In-Ga-O in the amorphous phase (In:Ga at. ratio 1:1), In atom (bonded to 5 O; 3.78 Å from the defect) at an O vacancy holding one H (charge +1; as H on metal; the missing O was bonded to 3 Ga; nearest metals Ga at 1.7 Å, Ga at 2.0 Å, Ga at 2.3 Å, Ga at 3.3 Å and In at 3.5 Å); r2SCAN (remark: such values missed their lab check, which had only other elements; a learned potential made the glass); ¹¹⁵In quadrupolar coupling constant C_Q: -160 MHz; quadrupole asymmetry parameter η: 0.41
orthorhombic hafnium(IV) oxide in No. 29, W dopant on a Hf site ($\mathrm{W_{Hf}}$), charge -2, spin 1, about C1 symmetry, nucleus: O with 3 Hf at 2.02 to 2.76 Å and 1 W at 2.09 Å, 2.09 Å from the atom with the most spin; HSE06 (remark: this charge is never the stable one; the electron may be partly the host's own); ¹⁷O HFC principal value A$_{ii}$ (lowest in magnitude): 0.99 MHz; ¹⁷O A-tensor eigenvalue of intermediate magnitude: -2.08 MHz; principal component of A(¹⁷O) with the largest absolute value: 7.27 MHz; core contribution to the ¹⁷O Fermi contact term: 1.40 MHz